DFT results

| crystal | case | method | remark | QTAIM charge of the Zr atom [e] | outward displacement of the Zr atom [Å] | smallest bond length linking the zirconium atom to the surface [Å] | remaining surface coordination of the Zr atom, ligands excluded |
|---|---|---|---|---|---|---|---|
| fluorinated (-111) surface of monoclinic ZrO2 with 18.0 F atoms per nm² | top Zr atom (originally bonded to 6 F; already out on the surface, 6.4 Å from its lattice site) carrying 1 Br (the surface has 1 F fewer), on a reconstructed surface, cell area 1.33 nm² | r²SCAN+rVV10 | the surface has many rebuilt forms, and lower ones may exist; the surface is metastable, as it has a lower form | 2.71 | -0.01 | 2.21 | 3 |